{"compound": "barium phosphide(1 0 1) slab", "space_group": "I-42d", "method": "r2SCAN", "remark": "may be polar", "surface formation energy [J/m²]": 0.51}
{"compound": "ZrSn15S32(01-12) slab", "space_group": "R-3m", "method": "r2SCAN", "surface formation energy [J/m²]": 0.42}
{"compound": "Cu2CdSiO4(0 0 1) slab", "space_group": "I-4", "method": "r2SCAN", "surface formation energy [J/m²]": 0.16}
{"compound": "SrBi2O6(0001) slab", "space_group": "P-31m", "method": "r2SCAN", "remark": "perhaps lowered by a distortion", "surface formation energy [J/m²]": 1.48}
{"compound": "DyCoSi2(0 0 1) slab", "space_group": "Cmcm", "system": "ISPIN = 1", "method": "r2SCAN", "surface formation energy [J/m²]": 1.60}
{"compound": "Mg2Cu(1 3 1) slab", "space_group": "Fddd", "method": "r2SCAN", "surface formation energy [J/m²]": 1.09}
{"compound": "Mo3Ni(1 1 1) slab", "space_group": "Pm-3n", "system": "ISPIN = 1", "method": "r2SCAN", "surface formation energy [J/m²]": 2.86}
{"compound": "Rh3SnBi2(0 1 0) slab", "space_group": "Cmcm", "method": "r2SCAN", "surface formation energy [J/m²]": 1.02}
{"compound": "SrLa8Ir5(0 0 1) slab", "space_group": "C2/m", "method": "r2SCAN", "surface formation energy [J/m²]": 0.68}
{"compound": "ZrTaC2", "space_group": "I41/amd", "system": "(100) surface", "method": "r2SCAN+rVV10", "surface formation energy [J/m²]": 1.90}
{"compound": "SrMg3O4", "space_group": "Pm-3m", "system": "(310) surface", "method": "r2SCAN", "remark": "perhaps lowered by a distortion", "surface formation energy [J/m²]": 0.34}
{"compound": "La2InTe(0 1 0) slab", "space_group": "Cmcm", "method": "r2SCAN", "surface formation energy [J/m²]": 0.43}
{"compound": "ThRh2Si2(1 0 3) slab", "space_group": "I4/mmm", "method": "r2SCAN", "surface formation energy [J/m²]": 1.57}
{"compound": "BST50(1 0 0) slab", "space_group": "I4mm", "method": "r2SCAN", "surface formation energy [J/m²]": 1.15}
{"compound": "CaCu3Al2(21-32) slab", "space_group": "P6/mmm", "method": "r2SCAN", "surface formation energy [J/m²]": 1.32}
{"compound": "potassium aluminate(3 1 1) slab", "space_group": "Fd-3m", "method": "r2SCAN", "remark": "perhaps lowered by a distortion", "surface formation energy [J/m²]": 1.15}
{"compound": "HfTi2Ge(1 3 1) slab", "space_group": "Cmcm", "method": "PBEsol", "surface formation energy [J/m²]": 2.04}
{"compound": "Heusler YAg2In(3 1 1) slab", "method": "r2SCAN", "surface formation energy [J/m²]": 1.17}
{"compound": "RbAu2Bi4(1 0 0) slab", "space_group": "P4_2/mnm", "method": "r2SCAN+rVV10", "surface formation energy [J/m²]": 0.43}
{"compound": "Ga5As3Te3(0 0 1) slab", "space_group": "Cm", "method": "r2SCAN+rVV10", "surface formation energy [J/m²]": 0.74}
{"compound": "Ca35NbN12Te18(1 -2 0) slab", "space_group": "P1", "method": "r2SCAN+rVV10", "surface formation energy [J/m²]": 0.73}
{"compound": "Li2BaSiS4(1 1 0) slab", "space_group": "I-42m", "method": "r2SCAN", "surface formation energy [J/m²]": 0.53}
{"compound": "Th2Al(3 3 2) slab", "space_group": "I4/mcm", "method": "r2SCAN+rVV10", "surface formation energy [J/m²]": 1.46}
{"compound": "NiIr3", "space_group": "I4/mmm", "system": "(112) surface", "method": "r2SCAN", "surface formation energy [J/m²]": 2.37}